Calculated properties

## Al3GaNPAs2 (Cm)
r²SCAN results
theoretical density: 3.883 g/cc
mean nearest-neighbour distance: 2.133 angstrom
length of lattice vector a: 7.510 angstrom
b-axis length: 7.499 angstrom
c lattice constant: 6.448 angstrom
interaxial angle β in the conventional cell: 125.5 °

## InAlSe2 (R3m), (11-20) surface, 3.7 Å film
GGA-PBEsol results
ionization potential (IP): 5.63 eV

## AgZnGa (P3m1), (11-20) surface, 8.8 Å film
HSE06 results
E_vac − EF: 4.23 eV

## YAgAl4Ge2 (R-3m), (11-20) surface, 8.4 Å film
r²SCAN results
N(E) within ~0.2 eV of EF: 0.335 states/eV per atom

## TiNb4 (C2/m), (1 0 0) surface, 6.7 Å film
LDA results
N(E) within ~0.2 eV of EF: 1.317 states/eV per atom

## AgCu2PSe4 (I-42m), (1 0 0) surface, 14.3 Å film
HSE06 results
calculated Eg^dir: 1.810 eV

## beta-aluminium titanate (Cmcm), Ni_{Al}, 12.5% Ni
r²SCAN results
remark: doubtful: the run may have ended in a false, metastable or unconverged electronic or spin state
M_tot per cell: 3 μB
maximum local spin moment: 2.006 μB

## PtAg3Zn4, film with its surfaces parallel to the (110) planes, about 8 Å thick, with In for the outermost Ag
r²SCAN results
N(E) within ~0.2 eV of EF: 0.330 states/eV per atom